Computed values

DFT-LDA predicts that 2H delafossite YCuO2 (11-20) (film thickness 7.0 Å) has an ionization potential of 4.43 eV. DFT (PBEsol) predicts that a mercury-on-zinc substitution in SrPtCuZn in R3m (substituted fraction x = 1/8) has a ΔE_sub of 0.50 eV. HISS gives dititanium carbide in I41/amd a near-Fermi-level density of states (DOS, window half-width ≈ 0.4 eV) of 0.338 states/eV per atom. r2SCAN meta-GGA gives a (110) film of Sc2FePt (~11 Å thick) (remark: doubtful: the cells may differ in a second way, such as a distortion that only some of them made, so their differences needn't come from the stated change) a workfunction of 3.63 eV.